{"compound": "Fe4PdCr", "space_group": "F-43m", "method": "DFT (r2SCAN)", "magnetic moment per atom [Bohr magnetons per atom]": 2.54}
{"compound": "TiWS3Te", "space_group": "P3m1", "method": "PBEsol+SOC", "magnetic moment per atom [Bohr magnetons per atom]": 0.00}
{"compound": "HfTi2Ag3", "space_group": "P4/mmm", "system": "on the lattice of HfTi2Zn3", "method": "DFT (PBEsol)", "magnetic moment per atom [Bohr magnetons per atom]": 0.29}
{"compound": "NiMgO2", "space_group": "P4/mmm", "method": "HSE12s", "magnetic moment per atom [Bohr magnetons per atom]": 0.50}
{"compound": "HfCrAs2", "space_group": "P-3m1", "system": "-2% (0001) biaxial strain", "method": "SCAN", "magnetic moment per atom [Bohr magnetons per atom]": 0.00}
{"compound": "CrPb2O4", "space_group": "I4/mmm", "method": "PBEsol+SOC", "magnetic moment per atom [Bohr magnetons per atom]": 0.28}
{"compound": "VSe2 (vanadium diselenide)", "space_group": "R3m", "method": "DFT (LDA)", "magnetic moment per atom [Bohr magnetons per atom]": 0.09}
{"compound": "RuMgO4F", "space_group": "C2/m", "method": "DFT (PBEsol)", "magnetic moment per atom [Bohr magnetons per atom]": 0.14}